Simulation summary

| formula | symmetry | theory | remark | energy of mixing from TiAl3 and NbAl3 in the Pm-3m structure [meV/atom] |
|---|---|---|---|---|
| Ti3NbAl12 | Im-3m | vdW-DF | doubtful: it includes the strain energy of another functional's geometry | -0.997 |
| TiNbAl6 | P4/mmm | vdW-DF | doubtful: it includes the strain energy of another functional's geometry | -1.836 |